Q: What does PBE give for a (001)-oriented WMoC surface (space group P21/c, #14) (12.2 Å film)?
A: The average nearest-neighbor distance ⟨dNN⟩ is 2.090 Å, the film thickness t from the outermost nuclear positions is 10.78 Å and the minimum interatomic distance is 2.035 Å.

Task: estimate the PBE result for a (11-20)-oriented MoSi3C4 surface (space group P3m1, #156) (6.2 Å film).
Answer: average nearest-neighbor distance ⟨dNN⟩ 1.841 Å, film thickness t from the outermost nuclear positions 4.988 Å and minimum interatomic distance 1.768 Å